Simulation summary

With r²SCAN-L, we obtain for Y6Rh2Al5SnGe4 (Amm2) (remark: doubtful: it includes the strain energy of another functional's geometry) a formation energy of -0.86 eV per atom.
With PBEsol, we obtain for Li2HgSnSSe3 (Cm) a formation energy of -0.69 eV per atom.
With PET-OMat-S (machine-learned potential), we obtain for BiTe2 (C2/m) a formation energy of -0.15 eV per atom.
With LDA, we obtain for Ti3NbCN3 (Amm2) (remark: doubtful: it includes the strain energy of another functional's geometry) a formation energy of -1.68 eV per atom.
With PET-MAD-S 1.6 (machine-learned potential), we obtain for MgZrPd2 (Fm-3m) a formation energy of -0.69 eV per atom.
Calculations on Cd2FeHgTe4 (Pmm2) with r2SCAN yield a formation energy of -0.31 eV per atom.
Calculations on Hf3AlP (Cmcm) with r²SCAN+SOC (remark: doubtful: it includes the strain energy of another functional's geometry) yield a formation energy of -0.71 eV per atom.
With PBEsol, we obtain for Pd3Mg7 (Im-3m) a formation energy of -0.40 eV per atom.
With PBEsol, we obtain for HfZrC2 (P-6m2) a formation energy of -0.89 eV per atom.
With r2SCAN, we obtain for HfVCSi (R3m) a formation energy of -0.55 eV per atom.
With MACE-MPA-0 (machine-learned potential), we obtain for RuCu4Al5 (C2/m) a formation energy of -0.29 eV per atom.
Calculations on In6AlP7 (R3m) with PBEsol+D3(BJ) (remark: doubtful: it includes the strain energy of another functional's geometry) yield a formation energy of -0.17 eV per atom.
Calculations on Sc5Ag4In (P4/mmm) with MACE-MPA-0 (machine-learned potential) yield a formation energy of -0.32 eV per atom.
Calculations on NiPtSi4 (P21212) with PBEsol yield a formation energy of -0.40 eV per atom.
With RPA@r²SCAN, we obtain for AsSeCl (P21/m) (remark: doubtful: it includes the strain energy of another functional's geometry) a formation energy of -0.36 eV per atom.
With AM05, we obtain for Ba4Pd4Li3AgZn4 (R3m) (remark: doubtful: it includes the strain energy of another functional's geometry) a formation energy of -0.34 eV per atom.